First-principles data

1. ordered Sn0.25Si0.25Ge0.5 (No. 1), neutral V_Ge defect (site 3 of 8), 32-atom cell, from the pure elements: HSE06 (remark: doubtful: it includes the strain energy of another functional's geometry) formation energy 2.48 eV
2. GaInCdO4 (No. 8), Ag_Cd defect, 1 in 4: PBEsol net spin moment of the cell 0.938 μB, largest spin moment on one atom 0.395 μB
3. Sn3PtS4Se4 (P1), neutral Se vacancy (site 1 of 4), 24-atom cell: r2SCAN+D3(BJ) mean outward shift of the defect site's first shell of neighbours 0.019 Å, largest shift of a host atom 0.651 Å
4. ZrS3 (zirconium trisulphide) (No. 11), sheet, 1 layer: HSE06+D3 electron affinity 4.56 eV